compound, method, remark, "activation enthalpy at 298 K (from separated reactants, singlet path) [kJ/mol]"
the gas-phase oxidative addition RhCl(PF3)2 + SiH2Cl2 → Rh(SiH2Cl)Cl2(PF3)2, PBE0-D3(BJ)//ωB97X-D3(BJ), the same calculation in ωB97M-V missed its lab check on activation energies, -42.3